Simulation summary

Crystal	System	Functional	Remark	Result
hydroxyl-terminated wurtzite ZnO(0001) with bridging OH at a surface density of 5.6 nm⁻²	surface Zn atom (bonded to 3 O, and to P of the adsorbate; 1.4 Å below the adsorbate-free surface's top heavy atom) beside intact adsorbed PH3, coverage 0.92 per nm²	r2SCAN+rVV10	the slab has an unscreened polarization field; a bond of the surface opens	distance from Zn to its nearest bonded O neighbour 1.93 angstrom; largest bond length d(Zn–O) 1.94 angstrom; d(Zn–P_ads) 2.44 angstrom
amorphous Al₂O₃ surface with OH at an areal density of 7.2 nm⁻²	F atom (bonded to Ta; one of 4 alike) of intact adsorbed TaF5, coverage 0.90 per nm²	r2SCAN ΔSCF on r2SCAN+rVV10 geometries	not checked against measurements; one small patch, and a learned potential made the glass; the surface is metastable, as it has a lower form; a bond of the surface opens	F 1s chemical shift referenced to gas-phase TaF₅, mean of 5 F bonded to Ta -3.56 eV; initial-state term of the F 1s core-level binding-energy shift relative to F with an Ta neighbour in gaseous TaF₅, averaged over 5 such atoms -2.51 eV; core-hole screening (final-state) term of the F 1s shift relative to F bonded to Ta in gaseous TaF₅, a 5-atom average -1.05 eV
amorphous Ga-Zn oxide (Ga:Zn = 1:5)	O atom (neighbours Zn at 1.91 Å (which has 4 O), Zn at 1.92 Å (4 O), Zn at 1.99 Å (5 O), Zn at 2.05 Å (4 O)), defect-free, quenched sample 6, 1 eV broadening, energy scale calibrated to ZnO's measured peak	r2SCAN with a full core hole	not checked against measurements; a learned potential made the glass	σ_peak (O K-edge absorption, 1st of 3 peaks) 0.95 Mb; oxygen K-edge photoabsorption cross section at peak 2 of 3 0.65 Mb; O K-edge absorption cross section at the 3rd of 3 peaks 0.51 Mb
non-crystalline Co₃₅W₆₅	melt-quenched, begun with parallel moments	r2SCAN on PBEsol geometries	not fully relaxed; this functional tends to overestimate metals' moments; a learned potential made the glass	D(EF) 0.83 states/(eV atom)
m-HfO₂(-111) fluorinated to 18.3 F per nm²	reaction Hf* + F* + Sn(acac)2(g) → Hf(acac)* + SnF(acac)(g) at a top Hf atom (originally bonded to 6 F; already out on the surface, 6.3 Å from its lattice site), in a rebuilt form of the surface, 1.31 nm² cell	r2SCAN+rVV10	not checked against measurements; the surface has many rebuilt forms, and lower ones may exist; the surface is metastable, as it has a lower form	reaction energy of ligand uptake -1.29 eV
otherwise H-passivated (110) surface of Si	band of the Si-H stretch of SiH bonded to three Si (2 modes per cell) beside the reacting site before the step PH3(g) → PH2* + H* (at two bonded surface atoms (bare Si and bare Si)), 1.3 nm² cell	PBEsol	not checked against measurements; rough, from few k-points	in-plane IR intensity per cell (x + y) 160 km/mol
H₂ on the bare (110) surface of rutile SnO₂	coverage 0.78 per nm², intact	r2SCAN+rVV10	at best metastable, as a reacted form is lower in r2SCAN+rVV10	Bader net charge on the adsorbed molecule or its fragments 0.03 e; vacuum-level change caused by the adsorbate -0.14 eV
polar orthorhombic (Pca21) HfO2 with Si on 3.12% of the cation sites and Ti on 3.12% of the cation sites	stress-free, one quasi-random Hf30SiTiO64 cell, uniform polarization reversal with oxygen crossing the cation planes, through Pbcm	LDA	the same calculation in r2SCAN+rVV10 missed its lab check; real films switch at far lower fields	intrinsic coercive field for forward switching, from the steepest slope of the energy path 20.4 MV/cm; theoretical intrinsic coercivity from the steepest slope of the polarization-reversal path, backward 23.2 MV/cm
gaseous VCl3I	name: trichloroiodovanadium	binary-encounter-Bethe (BEB) theory on G0W0 levels//ωB97X-D3(BJ)	not checked against measurements	peak electron-impact TICS 18.5 Å²; electron energy at the ionization cross section maximum 68 eV
β-carborundum	(O_{C}–Hᵢ) defect complex, 3C polytype, charge +1, C2v symmetry, local vibrational mode: the highest of 3	HSE06 at r2SCAN's lattice	-	harmonic vibrational frequency (90-site supercell, single k-point) 1866 cm^-1
zincblende gallium monoarsenide	Asᵢ, net spin 0 μB at charge +1 and 1 μB at charge 0, in a metastable form at charge 0	r2SCAN	one vibration describes it poorly; such barriers missed their lab check, and real ones can be far lower	classical electron capture barrier at charge +1 from the configuration coordinate diagram 0.27 eV; classical barrier for hole capture at charge state 0 (configuration-coordinate diagram) 0.08 eV
the reaction Rh(C2H4)2(acac)* → Rh(C2H4)(acac)* + C2H4* on Rh(111) precovered with 10.2 H per nm²	1.57 nm² cell, acac: acetylacetonate	RPBE//rev-vdW-DF2	DFT didn't follow the whole path	energy of the activated complex relative to the reactant in the gas phase 1.19 eV